Computed values

Q: What does r2SCAN+rVV10 give for H-covered Al(111) at a coverage of 1.2 H atoms/nm², starting from the clean surface (0.83 nm² cell) (remark: from a provisional projection)?
A: The mean ICOHP of the intact Al–Al back bonds before modification, for surface Al bonded to 1 H of the added atoms is -1.97 eV and the ICOHP_avg,after of retained Al–Al back bonds for surface Al coordinated by 1 added H is -1.80 eV.